Simulation summary

r²SCAN predicts that a tellurium atom occupying a phosphorus lattice site in monoclinic Y₆SbP₂S₃ [#12] (25% Te-doped) has a density of states within about 0.4 eV of the Fermi energy of 0.337 states/eV per atom. r²SCAN predicts that Rb2OsO4 [I-42m] has a bulk modulus B0 of 16 GPa. HISS gives orthorhombic MgBaS₂ [#62] a theoretical min. direct gap of 3.779 eV. r²SCAN+rVV10 gives the (11-20) surface of ScMoC2 [P63/mmc] (6.2 Å film) a theoretical electronic band gap of 0.0 eV. HISS gives the (001) surface of Ca2Pd2Au3 [C2/m] (12.8 Å film) (remark: doubtful: it includes the strain energy of another functional's geometry) a specific surface energy of 1.0 J m⁻². LDA gives rhombohedral Zn₄Cd₃S₄Se₃ [#160] a theoretical width of the largest electronic gap close to EF of 0.506 eV and a theoretical highest occupied to lowest unoccupied eigenvalue gap of 0.506 eV. LDA predicts that a mercury atom occupying a thallium lattice site in rhombohedral TlRbI₂ [#160] (1 out of 7) has a total spin moment per cell of 0.997 μB and a maximum local spin moment of 0.426 μB. GGA-PBEsol predicts that the (110) tetragonal Pt₂FeW surface [#123] (t_film = 3.8 Å) has a specific surface energy of 2.7 J m⁻². HSE gives the (001) orthorhombic calcium thiosilicate surface [#70] (t_film = 11.2 Å) a theoretical electronic band gap of 3.8 eV. M06-SX gives Li substituting for Hf in rock-salt HfN [Fm-3m] (25% Li) a density of states within about 0.4 eV of the Fermi energy of 0.084 states/eV per atom. HISS gives CmAs [Fm-3m] a theoretical electronic band gap of 0.0 eV. MS1 gives the (100) monoclinic BiSb₃Se₆ surface [#11] (t_film = 11.4 Å) an electron affinity χ of 4.5 eV. GGA-PBEsol predicts that tetragonal MnZr₄ [#87] has an enthalpy of formation of 0.0 eV/atom. GGA-PBEsol predicts that the (010) α-lithium iridate surface (t_film = 4.2 Å) has a specific surface energy of 2.6 J m⁻². HSE gives the (110) tetragonal Al₄Pd₃Mn surface [#123] (t_film = 10.5 Å) (remark: doubtful: it includes the strain energy of another functional's geometry) a specific surface energy of 1.1 J m⁻². GGA-PBEsol gives the (110) tetragonal Al₂ScLa surface [#123] (t_film = 7.5 Å) a specific surface energy of 1.2 J m⁻². GGA-PBEsol gives orthorhombic Ge₂SnSiO₈ [#44] a bulk modulus B0 of 229 GPa. r²SCAN+D4 gives a phosphorus atom occupying a sulfur lattice site in monoclinic Cu₂B₂SSe₃ [#5] (1 out of 4) a substitution energy E_sub of 1.0 eV. GGA-PBEsol gives orthorhombic CuAgIr₄ [#38] a mean atomic volume of 14 Å³/atom. HISS predicts that the (101) tetragonal Cr₃B₂ surface [#127] (t_film = 8.9 Å) has a workfunction of 4.2 eV. HSE gives a neutral O interstitial in Ti2TaW2N5 [P3m1] (40-atom cell, from the pure elements) (remark: doubtful: it includes the strain energy of another functional's geometry) a ΔEf of 0.1 eV. r²SCAN gives monoclinic Ni₁₇Nb [#12] (middle dopant–dopant configuration) a density of states within about 0.4 eV of the Fermi energy of 1.279 states/eV per atom, a spin polarization ratio near the Fermi energy of -67.84 %, a total spin moment per cell of 16.91 μB and a maximum local spin moment of 0.717 μB. MS0 predicts that a palladium atom occupying a nickel lattice site (site 1 of 4) in trigonal Ni₇Pt₄Ir [#164] (14.3% Pd-doped) has a density of states within about 0.4 eV of the Fermi energy of 0.693 states/eV per atom, a spin polarization ratio near the Fermi energy of -16.54 %, a total spin moment per cell of 6.544 μB and a maximum local spin moment of 1.077 μB. HSE predicts that the (11-20) surface of Rh3Cu [R-3m] (4.0 Å film) has a workfunction of 4.0 eV.